Simulation summary

Within r2SCAN+rVV10 with HSE06 band edges, β-Ta2N(10-10) on perovskite GdScO3(110) (remark: this method failed a lab check: a barrier's change between two metals on one substrate; 4f levels left out) is found to have a φBn of 1.69 eV and a φBp of 4.59 eV. rhombohedral YOF(01-12) on a bcc Mo(111) substrate was studied in r2SCAN+rVV10 (remark: this method missed its lab check), where its out-of-plane ε∞ of the film equals 3.31.